Calculated properties

Within r2SCAN, cobalt monoaluminide in Pm-3m (biaxial tension, εxx = εyy, σzz = 0, z ⊥ (111)) (remark: run without spin, though a magnetic state lies lower at the highest stress) is found to have a shortest Al-Al distance (among the unstrained crystal's neighbours, at the highest stress) of 3.17 Å and a longest Al-Al distance (among the unstrained crystal's neighbours, at the highest stress) of 3.17 Å.